Compound  Symmetry  Case  experiment  Method  Remark  Result
(112̄0) rhombohedral lead hafnium oxide surface  R3̄, No. 148  11.3 Å thick film  -  rev-vdW-DF2  -  ionization potential (IP) 6.10 eV
(0001) rhombohedral TaNb₂Co₉ surface  R3̄m, No. 166  18.5 Å thick film  -  LDA  -  magnetization M 0.23 μB/atom
ScNi5Ga7  C2  -  -  r2SCAN  -  a-axis length 9.846 angstrom; lattice parameter b 8.252 angstrom; c lattice constant 4.988 angstrom
monoclinic Sc₃Co₂RhPt₆  C2/m, No. 12  -  -  r2SCAN  -  DOS within ~0.4 eV of EF 0.559 states/eV per atom; electron spin polarization in an energy window around EF -30.38 %; highest Gamma-point phonon wavenumber of the calculated cell 266.9 1/cm; largest on-site spin moment 2.030 μ_B; formation energy referenced to the P4/mmm phases of ScRhPt₂ and ScCoPt₂ -8.510 meV/atom
tetragonal Ta₂Ir₂Au  P4/mbm, No. 127  Ir_{Ta}[0], calculated in a cell of 30 atoms  -  TASK  -  DOS within ~0.4 eV of EF 0.489 states/eV per atom
monoclinic CsK₃Mg₂Pb₂  Pm, No. 6  Sc_{Mg}, 1/8 substitution  -  HSE06  doubtful: it includes the strain energy of another functional's geometry  substitutional energy 0.96 eV
(0001) hexagonal indium metal surface  P6₃/m, No. 176  9.8 Å thick film  bulk In (phase not stated): band gap = 0 eV (a metal, no gap)  BLYP  -  calculated energy gap 0.00 eV
monoclinic Sr₄Li₄CuAg₃O₈  Pm, No. 6  -  -  HSE06  doubtful: the cell and its end members may not have kept one structure  formation energy referenced to the P4̄m2 phases of SrLiCuO₂ and SrLiAgO₂ -4.985 meV/atom